{"compound": "HfBr4 adsorbed on amorphous SiO2 with 2.1 OSiMe3 and 2.1 OH per nm²", "system": "coverage 0.69 per nm², intact", "method": "HSE06-D3//r2SCAN+rVV10", "remark": "not checked against measurements; distant slab atoms move, so it may depend on the cell's size; one small patch, and a learned potential made the glass; the surface is metastable, as it has a lower form", "electronic adsorption energy ΔE_ads, exothermic negative [eV]": -1.64}
{"compound": "the gas-phase dissociative electron attachment e⁻ + SbH2(NMe2) → SbH(NMe2)⁻ + H", "method": "B2GP-PLYP-D3(BJ)//ωB97X-D3(BJ)", "remark": "not checked against measurements", "thermochemical threshold Eth(0 K) [eV]": 1.49}